WMoS4 (P-6m2), +3% biaxial strain in the (0001) plane, other dimensions held / PBE+D3(BJ) / CBM effective mass: 0.61 m0
WMoS₃Se (Cm), +1.5% biaxial (100) strain at constant perpendicular cell length / PBE+D3(BJ) / CBM effective mass: 0.59 m0
ZrOS (P-4m2) / GGA-PBE (remark: doubtful: it relaxed to a cell whose proportions differ from the given one's by over 8%) / CBM effective mass: 1.32 m0
delafossite copper tantalum nitride, -1.6% (101̄0) biaxial strain / r²SCAN (remark: doubtful) / CBM effective mass: 0.34 m0
Sc₂Se₂Te (R3m) / rev-vdW-DF2 (remark: doubtful: the gap is so narrow that the bands may be inverted) / CBM effective mass: 0.44 m0
BaPbTiSnO₆ (P4/nmm) / GGA-PBEsol (remark: doubtful) / CBM effective mass: 0.45 m0
GeTe (germanium telluride), nanosheet / GLLB-SC / CBM effective mass: 0.09 m0
Hf₂N₂O (P3̄m1) / r²SCAN / CBM effective mass: 0.50 m0
ordered Sn₀.₅Si₀.₅O₂ (P2), P = 3 GPa / GGA-PBEsol / CBM effective mass: 0.36 m0
KCsClI (P4/mmm), at 1 GPa / GLLB-SC / CBM effective mass: 0.57 m0
rhombohedral LaAlO3 (R-3c), -0.8% biaxial strain in the (0001) plane / GGA-PBE / CBM effective mass: 0.87 m0
LaScO₃ (lanthanum scandate) (P2₁/m), using the LaYO₃ cell parameters / PW91 / CBM effective mass: 2.11 m0
ordered Ga₀.₆Al₀.₄N (R3m) / BLYP+D3(BJ) / CBM effective mass: 0.23 m0
PtTe₂ (platinum ditelluride), nanosheet, uniaxial ε = +2.25% along the shortest lattice translation / GGA-PBEsol (remark: doubtful) / CBM effective mass: 0.19 m0
SnGe3Si2N8 (Pm), -1.5% uniaxial strain along [100] / TPSS / CBM effective mass: 0.31 m0
Sb2GaN3 (Cm) / GGA-PBEsol / CBM effective mass: 0.84 m0
GaAl₂BAs₄ (Cm) / r²SCAN / CBM effective mass: 0.21 m0
AlBN₂ (P4̄m2), -1% (110) biaxial strain / GGA-PBE / CBM effective mass: 0.43 m0
S (sulfur) (P3₁21) / r²SCAN (remark: doubtful: it relaxed to a cell whose proportions differ from the given one's by over 8%) / CBM effective mass: 1.48 m0
KScHf₂O₆ (P4/mmm) / GGA-PBE (remark: doubtful) / CBM effective mass: 0.95 m0
Tl₂PbSnIBr₅ (Pmmm) / GGA-PBEsol / CBM effective mass: 0.11 m0
BaSrZr₂O₆ (Amm2), +3% shear, axes [010] and [001] / GGA-PBE / CBM effective mass: 0.60 m0
WMoS₃Te (P3m1), +1% (0001) biaxial strain / LDA / CBM effective mass: 0.40 m0
α-silicon nitride, -1% (0001) biaxial strain / PBE+D3(BJ) / CBM effective mass: 0.70 m0 [experimental value: Si3N4 (amorphous): electron mass = 0.5 m_e (film, approximate value)]
BeZn2S2Se (P3m1) / GGA-PBEsol / CBM effective mass: 0.18 m0
cubic strontium fluoride, +0.5% (001) biaxial strain / PBE+D3(BJ) / CBM effective mass: 0.52 m0
NbN (niobium nitride) (I4₁md) / GGA-PBEsol (remark: doubtful: the gap is so narrow that the bands may be inverted) / CBM effective mass: 0.46 m0
CsLuC₂O₆ (C2/c), P = 10 GPa / MS2 / CBM effective mass: 1.39 m0
KNaH₄N₂ (Pm), P = 3 GPa / mBJ / CBM effective mass: 0.57 m0
MgZnIn₄O₈ (F4̄3m) / r²SCAN / CBM effective mass: 0.23 m0
Tl₃AsSe₃ (thallium arsenic selenide) (R3m), using the Tl₃AsS₃ cell parameters / rSCAN / CBM effective mass: 0.27 m0
LiAlS2 (Pmmm) / PBE+D3(BJ) / CBM effective mass: 0.52 m0